Computed values

* Mo(CO)6 on clean Pt(111), coverage 0.94 per nm², intact: r²SCAN+rVV10 (remark: the program warned about an electronic state; at best metastable, as a reacted form is lower in r2SCAN+rVV10) shortest bond from adsorbate C to surface Pt 1.94 angstrom, largest-magnitude change in Mo-C bond length on adsorption (signed) 0.242 angstrom, largest-magnitude change in C-O bond length on adsorption (signed) 0.024 angstrom